Simulation summary

* Ti$_4$AuIn$_3$ intermetallic (P4/mmm), Al$_\text{In}$ (site 2 of 2), 1 out of 12: HSE06 hybrid DFT (remark: doubtful: it includes the strain energy of another functional's geometry) ΔE$_{sub}$ -0.32 eV
* lithium strontium ruthenium oxide LiSr$_2$RuO$_6$ (I4/m): r²SCAN+rVV10 (remark: doubtful: it includes the strain energy of another functional's geometry) formation energy -2.13 eV/atom